AuCu2Pt3 [P-3m1] | DFT (r2SCAN) | ρλ along the worst axis: 15.0 ×10⁻¹⁶ Ω m²
CePaCo2P2 [P-3m1] | DFT (r2SCAN) | ρλ along the worst axis: 64.2 ×10⁻¹⁶ Ω m²
CuTa2Si [Amm2] | DFT (r2SCAN) | ρλ along the worst axis: 16.4 ×10⁻¹⁶ Ω m²
ZnPtNi [Cm] | DFT (r2SCAN) | ρλ along the worst axis: 13.9 ×10⁻¹⁶ Ω m² | spin polarization of the current: 57 %
RhMgCa2Ba [P4/mmm] | DFT (r2SCAN) | ρλ along the worst axis: 27.1 ×10⁻¹⁶ Ω m² | spin polarization of the current: 2 %
Ga2Pd4Sc3 [C2/m] | DFT (r2SCAN) | ρλ along the worst axis: 30.8 ×10⁻¹⁶ Ω m²
AgPd5La2 [I4/mmm] | DFT (r2SCAN) | ρλ along the worst axis: 28.7 ×10⁻¹⁶ Ω m²
Au2Ag2Mg7 [Imm2] | DFT (r2SCAN) | ρλ along the worst axis: 16.6 ×10⁻¹⁶ Ω m²
AuLa3Ge3 [Imm2] | DFT (r2SCAN) | ρλ along the worst axis: 378 ×10⁻¹⁶ Ω m²
In3Au2La2 [C2/m] | DFT (r2SCAN) | ρλ along the worst axis: 21.2 ×10⁻¹⁶ Ω m²
BaRh2Zn2 [I4/mmm] | DFT (r2SCAN) | ρλ along the worst axis: 28.4 ×10⁻¹⁶ Ω m²
PdFe2Ta [P4/mmm] | DFT (r2SCAN) | ρλ along the worst axis: 14.8 ×10⁻¹⁶ Ω m² | spin polarization of the current: -57 %
Ga2NiMg8 [C2/m] | DFT (r2SCAN) | ρλ along the worst axis: 18.7 ×10⁻¹⁶ Ω m²
Pt4PdLa [P-6m2] | DFT (r2SCAN) | ρλ along the worst axis: 16.3 ×10⁻¹⁶ Ω m²
Al5Ru6Mo [Immm] | DFT (r2SCAN) | ρλ along the worst axis: 27.3 ×10⁻¹⁶ Ω m²
TiPaLiSe4 [Imma] | r2SCAN+rVV10 | ρλ along the worst axis: 188 ×10⁻¹⁶ Ω m² | spin polarization of the current: 100 %
La6Co2Ir [P-31m] | r2SCAN+rVV10 | ρλ along the worst axis: 19.2 ×10⁻¹⁶ Ω m² | spin polarization of the current: 1 %
CrMn4Al3 [P4/mmm] | DFT (r2SCAN) | ρλ along the worst axis: 26.5 ×10⁻¹⁶ Ω m²
Zn2La13 [P-1] | DFT (r2SCAN) | ρλ along the worst axis: 42.5 ×10⁻¹⁶ Ω m²
Rh9MnMg2 [P4/mmm] | DFT (r2SCAN) | ρλ along the worst axis: 10.5 ×10⁻¹⁶ Ω m² | spin polarization of the current: -10 %
Ga [P-1] | DFT (r2SCAN) | ρλ along the worst axis: 7.76 ×10⁻¹⁶ Ω m²
HfTi2Fe3 [P4/mmm] | DFT (r2SCAN) | ρλ along the worst axis: 41.4 ×10⁻¹⁶ Ω m²
V12Ge3Si [Pmmm] | DFT (r2SCAN) | ρλ along the worst axis: 12.0 ×10⁻¹⁶ Ω m² | spin polarization of the current: -12 %
ScLaSb [P4/nmm] | r2SCAN+rVV10 | ρλ along the worst axis: 50.1 ×10⁻¹⁶ Ω m² | spin polarization of the current: 73 %
Al3Cu2Fe [Cmmm] | DFT (r2SCAN) | ρλ along the worst axis: 24.7 ×10⁻¹⁶ Ω m²
Ga3PdBa4 [Pmm2] | DFT (r2SCAN) | ρλ along the worst axis: 48.3 ×10⁻¹⁶ Ω m² | spin polarization of the current: 0.0 %
Sc2RuCu [P4/mmm] | DFT (r2SCAN) | ρλ along the worst axis: 11.9 ×10⁻¹⁶ Ω m²
Bi5Ga2Sr4 [P2/m] | r2SCAN+rVV10 | ρλ along the worst axis: 38.9 ×10⁻¹⁶ Ω m²
Sn2AsS [R-3m] | DFT (r2SCAN) | ρλ along the worst axis: 13.2 ×10⁻¹⁶ Ω m²
Pd2Ni2Zr2HfAs4 [Pm] | DFT (r2SCAN) | ρλ along the worst axis: 208 ×10⁻¹⁶ Ω m²
Rb3ScTh2Te6 [C2/m] | r2SCAN+rVV10 | ρλ along the worst axis: 135 ×10⁻¹⁶ Ω m²
Ga3Cu2Zr [Cmmm] | DFT (r2SCAN) | ρλ along the worst axis: 23.6 ×10⁻¹⁶ Ω m²